{"formula": "Cr3Si-type Mo3Al", "case": "ruthenium replacing molybdenum, 1 in every 24 substituted", "xc": "HISS", "density of electronic states g(E) within roughly 0.4 eV on either side of the Fermi level [states/eV per atom]": 0.382}
{"formula": "Ca2Ag5Zn5", "sg": "Pmmm", "case": "strontium replacing calcium (next to 10 Ag and 8 Zn), 1 in every 4 substituted", "xc": "vdW-DF-C09", "density of electronic states g(E) within roughly 0.4 eV on either side of the Fermi level [states/eV per atom]": 0.419}